optB88-vdW//r2SCAN+rVV10 gives the reaction Ru(tmm)(CO)3 → Ru(tmm)(CO)2* + CO (Ru(tmm)(CO)3 = tricarbonyl(trimethylenemethane)ruthenium) at a full inhibitor layer of 3-hexyne (bound by hexyne + H* → C6H11*; 2.7 per nm²), less one molecule per cell, on amorphous MoO3 with 4.1 OH per nm² (a model of molybdenum's native oxide) (1.46 nm² cell) (remark: not checked against measurements; an unconfirmed saddle; one patch of a glass that a learned potential made) an ETS(inhibited) − ETS(uninhibited), each at its best site of 0.42 eV.